DFT results

With GGA-PBEsol, we obtain for randomly placed Mg atoms on Si sites in NiSi (Pnma) (3.1 per 100 lattice sites, or 6% of the Si sites) a shortest distance from Mg to the nearest Mg of 2.83 Å, a shortest distance from Mg to the nearest Si of 2.63 Å, a shortest distance from Mg to the nearest Ni of 2.36 Å, a shortest distance from Si to the nearest Si of 2.53 Å, a shortest distance from Si to the nearest Ni of 2.19 Å and a shortest distance from Ni to the nearest Ni of 2.48 Å. With r²SCAN, we obtain for an O atom (bonded to 3 Ga at 1.86 to 2.06 Å) in amorphous In-Ga oxide (In:Ga = 1:2) (defect-free, quenched sample 7) (remark: such values missed their lab check; a learned potential made the glass; the sign means little, as η is near 1) a quadrupole coupling C_Q of ¹⁷O of 4.47 MHz and a field-gradient asymmetry η of 0.91. With transition-state theory on PBE0-D3(BJ) with Lindemann falloff, we obtain for the gas-phase reaction Co(Me-amd)2 → Co(Me-amd)(CH3) + CH3NCNCH3 (Me-amd: N,N'-dimethylacetamidinate) (remark: the same calculation in ωB97M-V missed its lab check on main-group rates; the saddle lies below the separated products; a ground state's spin is unsure; a bond opens before this saddle, over an unknown barrier) a log10 of an upper bound on the rate constant in s⁻¹ (300 °C, in 100 Pa of N2) of -6.8. Calculations on diffusion of the pair of substitutional Mo and a vacancy on Al sites along the Σ3 (112)[1-10] symmetric tilt grain boundary in CsCl-type IrAl with GGA-PBEsol (remark: not checked against measurements; not relaxed in its magnetic state) yield a segregation energy from the same defect in bulk IrAl (negative if bound) of -0.72 eV. With rev-vdW-DF2, we obtain for SiH3Cl(a) → SiH3(a) + Cl(a) on Si-terminated t-WSi2(112) predosed to a coverage of 12.9 O atoms/nm² (1.24 nm² cell) (remark: this method missed its lab check on clean surfaces' barriers; the surface itself rearranges; may include a further rebuilding of the surface; it binds differently on the clean surface) an energy of the transition state less that on the clean surface, both relative to the gas of 1.22 eV. With PBEsol in Quantum ESPRESSO on r2SCAN+rVV10 geometries, we obtain for a short-circuited Pd(111)/ZrO2(001)/Pd(111) capacitor with a polar Pca2_1 film (8 cation planes thick, fcc Pd strained to fit the film, abrupt single-domain model, polarization counted from cubic fluorite) (remark: the same calculation in HSE06 missed its lab check; the electrode is strained by up to 5.9%) an electron barrier (interface that the polarization points away from) of 1.88 eV, an electron barrier (interface that the polarization points toward) of 2.53 eV, a hole barrier (interface that the polarization points away from) of 1.96 eV and a hole barrier (interface that the polarization points toward) of 1.31 eV. Calculations on Ge_Al–O_N in aluminum nitride (charge +1, spin 1/2, about Cs symmetry, nucleus: Al with 4 N at 1.87 to 1.90 Å, 6.31 Å from the atom with the most spin, mean of 2 alike) with PBEsol on HSE06 geometries (remark: this charge is never the stable one) yield a quadrupole coupling eQVzz/h of ²⁷Al of 2.00 MHz and a net spin on the atom (in its Voronoi cell) of 0.002 electrons. With ωB97M-V//ωB97X-D3(BJ), we obtain for gaseous TeMe(OtBu) (name: (tert-butoxo)(methyl)tellurium) a change in the cation's energy on relaxing from the neutral's geometry of -0.32 eV. With ωB97M-V/C-PCM//B3LYP-D4, we obtain for the aqueous oxidation of the Si-Ge bond of SiH(GeH3)2-GeH3 (a cluster model of SiGe) by H2O2 with F⁻ (3 further explicit waters, etchant at 1 mol/L, its parts already together, multistep oxidation) (remark: this method missed its lab check; ωB97M-V's barriers for Ge and SiGe are far above those from measured etch rates) a Gibbs energy barrier at 25 °C (largest rise from the reactants or any minimum reached first) of 97.0 kJ/mol and a log10 of the Eyring rate per bond in s⁻¹ (25 °C, 1 mol/L of preassociated etchant) of -4.2. With HSE, we obtain for a Ge vacancy near the interface of SiO2 on Si0.5Ge0.5(001) strained to Si (2.0 Å into the Si0.5Ge0.5 from interface 2, at a site bonded to 1 Ge + 3 Si) (remark: one site in one model; shallow levels aren't counted; the defect moves or rebonds away from this site; includes a wider rearrangement of the stack) a stable charge across the gap of Si0.5Ge0.5 of 0.00 e. Calculations on O_As–Si_Ga in gallium arsenide (charge -1, spin 1/2, about Cs symmetry, nucleus: As with 4 Ga at 2.44 to 2.68 Å, 2.68 Å from the atom with the most spin, mean of 2 alike) with r2SCAN on HSE06 geometries (remark: this charge is never the stable one) yield a quadrupole coupling eQVzz/h of ⁷⁵As of -26.8 MHz and a net spin on the atom (in its Voronoi cell) of 0.053 electrons. With transition-state theory on HSE06-D3(BJ)//r2SCAN+rVV10, we obtain for the reaction O-H* + O-Ta(NMe2)4* → (O)2Ta(NMe2)3* + HNMe2 (later ligand exchange; following O-H* + Ta(NMe2)5 → O-Ta(NMe2)4* + HNMe2; the grafted Ta is bonded to one O of the surface) on hydroxylated hexagonal-phase La2O3 (0001) (OH coverage = 10.0 nm⁻²) (1.20 nm² cell) (remark: r2SCAN+rVV10 missed its lab check on barriers; the products lie above the transition state) a log10 of the rate constant of crossing the barrier in s⁻¹ (100 °C) of 8.1, a log10 of the rate constant of crossing the barrier in s⁻¹ (200 °C) of 9.0, a log10 of the rate constant of crossing the barrier in s⁻¹ (300 °C) of 9.6 and a log10 of the rate constant of crossing the barrier in s⁻¹ (400 °C) of 10.1. Calculations on an extra Pt atom in hydrogenated amorphous silicon carbonitride (SiCN:H) with 39% H (charge +3, Fermi level at mid-gap, mean over cells' lowest sites) with DD-PBE0 on r2SCAN geometries (remark: not checked against measurements; the glass is a bond-switching model; charge or spin leaves the guest in some cells; the glass settled further in some cells; this method may prefer other sites) yield a solution energy (against a free Pt atom) of 1.80 eV. Calculations on the Ir(001)/P4mm-PbZr0.5Ti0.5O3(001)/Ir(001) junction in short circuit (17 cation planes thick, ending in PbO, ordered alloy, fcc Ir strained to fit the film, abrupt single-domain model) with PBEsol on r2SCAN+rVV10 geometries (remark: the same calculation in HSE06 missed its lab check) yield an electron barrier (interface that the polarization points away from) of 1.17 eV, an electron barrier (interface that the polarization points toward) of 1.24 eV, a hole barrier (interface that the polarization points away from) of 1.22 eV and a hole barrier (interface that the polarization points toward) of 1.15 eV. With r²SCAN, we obtain for InAlP2 (P-4m2) doped with germanium to 6.8×10²⁰ cm⁻³ (6.25% of the indium sites) (ordered alloy, periodic array of neutral dopants, at the undoped r2SCAN lattice) (remark: not checked against measurements) a mean linear lattice strain if the cell were freed of -0.133 %, a lattice strain along c if the cell were freed of -0.026 %, a lattice strain perpendicular to c if the cell were freed of -0.187 %, a linear lattice strain per dopant density of -1.96 Å³ and a calculated change in the band gap from the dopants' lattice strain alone of -0.012 eV. With ωB97M-V/SMD//B3LYP-D4 with no outer waters, we obtain for aqueous [Cu(C4H4O5)(H2O)3]⁻ (roughly seesaw, singlet, ligand bound by 1 carboxyl O, protonated at alcohol O; ligand, in any protonation state: L-malate) a Wiberg bond order from Cu to the ligand's carboxyl O of 0.20, a lowest Wiberg bond order from Cu to water of 0.05 and a highest Wiberg bond order from Cu to water of 0.15. With r2SCAN+rVV10, we obtain for a Si atom (in Cl3Si; bonded to 3 Cl, and to Ge of the surface; one of 2 alike) of the adsorbed product of the step Si2Cl6 → SiCl3* + SiCl3* (SiCl3 = trichlorosilyl) on p(2×2) asymmetric-dimer reconstruction of clean Ge(100) (coverage 0.78 per nm²) (remark: the product may have lower forms) a shortest bond length Si-Cl of 2.04 Å, a longest bond length Si-Cl of 2.06 Å, a bond length Si-Ge (to the surface) of 2.37 Å and a height above the adsorbate-free surface's top heavy atom of 1.8 Å. Calculations on a surface O atom (bonded to 3 Hf, and to Hf of the adsorbate; 0.3 Å below the adsorbate-free surface's top heavy atom) beside intact adsorbed HfI4 on clean monoclinic HfO2(-111) slab (coverage 0.76 per nm²) with r2SCAN ΔSCF on r2SCAN+rVV10 geometries (remark: its lab check passed, but had no case like this) yield a core-level O 1s binding energy (from the vacuum level of the adsorbate-free surface, calibrated to one measured line) of 535.49 eV, a core-level O 1s binding-energy shift (relative to the substrate's own line) of 0.01 eV, an initial-state part of the O 1s shift (relative to the substrate's own line) of 0.13 eV and a final-state (screening) part of the O 1s shift (relative to the substrate's own line) of -0.12 eV. Calculations on a Ga atom (bonded to 4 O; 3.06 Å from the defect) at an O vacancy with one H 2.2 Å away (charge -1; as H on metal; the missing O was bonded to 2 Ga and 1 Zn; the metals nearest to the vacant site are Ga at 1.6 Å, Ga at 1.6 Å, Zn at 2.1 Å, Ga at 3.2 Å and Zn at 3.4 Å) in amorphous InGaZnO4 quenched at 3 K/ps with r²SCAN (remark: such values missed their lab check; a learned potential made the glass; metals trap two of the electrons, and in HSE06 such forms are almost never as stable as charge +1; the sign means little, as η is near 1) yield a quadrupole coupling C_Q of ⁷¹Ga of -14.5 MHz and a field-gradient asymmetry η of 0.92. With rev-vdW-DF2, we obtain for the reaction Ti(CH3CH(CH3)O)4(g) + 2 SiH4(g) → TiSi2(s) + 3 CH3C(CH3)O(g) + C2H2(g) + CO(g) + 8 H2(g) (remark: this method missed its lab check, putting depositions too far uphill) an electronic reaction energy of 9.54 eV, a reaction free energy with each gas at 1 bar (200 °C) of 1.65 eV, a reaction free energy with each gas at 1 bar (300 °C) of 0.28 eV and a reaction free energy with each gas at 1 bar (400 °C) of -1.10 eV. With ωB97M-V//ωB97X-D3(BJ), we obtain for the gas-phase oxidative addition CuCp + HCl → CuHCpCl a Eckart tunneling factor at the highest transition state (100 °C, triplet path) of 1, a Eckart tunneling factor at the highest transition state (200 °C, triplet path) of 1, a Eckart tunneling factor at the highest transition state (300 °C, triplet path) of 1 and a Eckart tunneling factor at the highest transition state (400 °C, triplet path) of 1. With optB88-vdW//rev-vdW-DF2, we obtain for Al(Me-amd)(C2H5)2 adsorbed on Al/Co-terminated CoAl(110) (Me-amd: N,N'-dimethylacetamidinate) (remark: the same calculation in rev-vdW-DF2 missed its lab check on binding energies) a harmonic free energy of adsorption at 10 Pa (200 °C) of -0.28 eV and a harmonic free energy of adsorption at 10 Pa (300 °C) of 0.07 eV. Calculations on an In atom (neighbours O at 2.04, 2.14, 2.18, 2.21 and 2.45 Å; H at 1.87 Å; nearest metal In at 3.27 Å; 1.87 Å from the defect) at an O vacancy holding one H (charge -1; as H on metal; the missing O was bonded to 3 In; nearest metals In at 1.7 Å, In at 1.9 Å, In at 2.2 Å, In at 3.3 Å and In at 3.7 Å) in a-In2O3 with LAK on r2SCAN geometries (remark: such values missed their lab check, which had only other elements; a learned potential made the glass; the structure isn't a minimum in HSE06; it may ionize in a larger cell; metals trap two of the electrons, and in HSE06 such forms are almost never as stable as charge +1) yield a quadrupole coupling C_Q of ¹¹⁵In of 299 MHz and a field-gradient asymmetry η of 0.75. With rev-vdW-DF2 on r2SCAN+rVV10 geometries, we obtain for the reaction Si-OH + H2S → Si-SH + H2O of one molecule with one Si-OH bond in amorphous SiO2 containing one OH for every six silicon atoms (simulated as Si36O75H6) (at one 1.62 Å bond picked as typical, with the attacked Si bonded to 4 O, and the leaving O to 1 H and 1 Si at an angle of 114° to the bond) (remark: barely checked against measurements; the glass is a bond-switching model; probably about 0.2 eV too low, to judge by coupled cluster on molecules; the highest of 2 saddles) a transition-state energy (relative to the free gas and the empty glass) of 1.30 eV and an activation barrier (from the molecule's lowest state beside the bond) of 1.77 eV. With RPBE on r2SCAN geometries, we obtain for Co_i diffusion in tantalum nitride (No. 189) (remark: not checked against measurements; may not be converged with the cell's size) a solution energy at the highest saddle (against bulk Co) of 7.03 eV. With LAK on r2SCAN geometries, we obtain for GaAlAs2 (P-4m2) with C on 3.12% of the Ga sites (3.4×10²⁰ cm⁻³) (ordered alloy, periodic array of neutral dopants, at the undoped r2SCAN lattice, no spin-orbit coupling) (remark: not checked against measurements) a magnetic moment per dopant of 0.57 μB, a magnetic moment on C of 0.07 μB and a magnetic moment on C's neighbors of 0.11 μB. With r2SCAN-D4//rev-vdW-DF2, we obtain for solid Ca(C11H14F6NO3)2 (C11H14F6NO3 has SMILES CCOCCOCCN=C(C=C([O-])C(F)(F)F)C(F)(F)F) (molecular crystal, space group P21, 4 formula units per primitive cell, hypothetical packing copied from the Ba analogue) (remark: the same calculation in rev-vdW-DF2 missed its lab check on differences between like compounds) a static sublimation energy (no vibrations) of 126.8 kJ/mol, a sublimation enthalpy at 298 K (estimated as the static energy minus 2RT) of 121.8 kJ/mol and a D4 dispersion part of the static sublimation energy of 94.7 kJ/mol. Calculations on Zn on Ti's site in anatase TiO2 (I41/amd) (net spin 1 μB at charge -1 and 0 μB at charge -2) with r2SCAN + one-dimensional multiphonon theory with HSE06 coupling (remark: one charge is never the lowest (negative U); the host also self-traps holes; from an extrapolated curve; such values missed their lab check badly, and real capture can be far faster) yield a direct multiphonon capture cross-section at 300 K (hole capture at charge -2) of 1.4e-15 cm². Calculations on Ag_Nb in niobium trialuminide (No. 139) with r²SCAN (remark: not checked against measurements) yield a solution energy (against bulk Ag and bulk Nb) of 2.78 eV. Calculations on the wet chemical oxidation of the Si-Ge bond in SiGe (cluster model SiF3-GeH3) by HO2⁻ in water (3 further explicit waters, etchant at 1 mol/L, an alternative to the lowest path found, multistep oxidation) with PBE0-D3(BJ)/SMD//B3LYP-D4 (remark: this method missed its lab check; rough, as a constrained structure stands in for a saddle; ωB97M-V's barriers for Ge and SiGe are far above those from measured etch rates) yield a Gibbs energy barrier at 25 °C (largest rise from the reactants or any minimum reached first) of 49.3 kJ/mol. With r2SCAN+rVV10, we obtain for the band of the O-H stretch of hydrogen-bonded OH bonded to Hf and Si (one mode per cell) at the reacting site before the step O-H* + O-Hf(OH)3* → (O)2Hf(OH)2* + H2O (earlier: HfCl4 binds at O-H and loses Cl as HCl, then H2O replaces the grafted group's Cl with OH, releasing HCl (three times)) on amorphous SiO2 surface model (OH coverage = 4.1 nm⁻²) (1.5 nm² cell) (remark: such values missed their lab check in r2SCAN+rVV10; one small patch, and a learned potential made the glass) a harmonic wavenumber of 3493 cm-1 and a harmonic wavenumber with D in place of H of 2544 cm-1. With LAK on r2SCAN geometries, we obtain for an O atom (bonded to 2 In and 2 Zn; 3.34 Å from the defect) at an O vacancy holding two H (charge 0; as two H on metals; the missing O was bonded to 1 In, 1 Ga and 2 Zn; nearest metals Ga at 1.8 Å, Zn at 2.1 Å, In at 2.4 Å, Zn at 2.6 Å and Ga at 3.3 Å) in a-InGaZnO (In:Ga:Zn = 1:1:4) (remark: such values missed their lab check; a learned potential made the glass) a quadrupole coupling C_Q of ¹⁷O of 3.01 MHz.